DFT results

Task: estimate the PBEsol result for CsGdSSe (space group P2/m).
Answer: formation energy from the elements -1.82 eV per atom

Task: estimate the r²SCAN result for PbS2Se2Zn3 (space group Cmm2).
Answer: formation energy from the elements -0.72 eV per atom

Task: estimate the WC result for Ru2HfVN4 (space group R3m) (remark: doubtful: it includes the strain energy of another functional's geometry).
Answer: formation energy from the elements -0.73 eV per atom

Task: estimate the r²SCAN result for Pb5Se4Te4Zn3 (space group Cm).
Answer: formation energy from the elements -0.47 eV per atom

Task: estimate the PBEsol result for Li2MnCl4 (space group I-42m).
Answer: formation energy from the elements -1.49 eV per atom

Q: What does LDA give for the V-Fe-Pt compound V2FePt5 (space group P-4m2) (remark: doubtful: it includes the strain energy of another functional's geometry)?
A: The formation energy from the elements is -0.41 eV per atom.

Task: estimate the PET-OMat-S (machine-learned potential) result for As2Ga3InSb2 (space group Pmm2).
Answer: formation energy from the elements -0.19 eV per atom

Task: estimate the PET-OMat-S (machine-learned potential) result for AsGa2In3P4 (space group I-4m2).
Answer: formation energy from the elements -0.27 eV per atom

Q: What does r²SCAN give for the La-Ag-Zn-Al compound La4AgZn2Al (space group C2/m) (C2/m-type ordering) (remark: doubtful: it includes the strain energy of another functional's geometry)?
A: The formation energy from the elements is -0.32 eV per atom.

Task: estimate the HSE06 result for magnesium cadmium zinc oxide (MgCdZn4O6) (space group Cm).
Answer: formation energy from the elements -1.66 eV per atom

Task: estimate the SevenNet-l3i5 (machine-learned potential) result for the Pd-Cu-Sn compound PdCu5Sn2 (space group Pmm2).
Answer: formation energy from the elements -0.11 eV per atom

Q: What does r²SCAN+D3(BJ) give for AsCI (space group Pmmn)?
A: The formation energy from the elements is 1.04 eV per atom.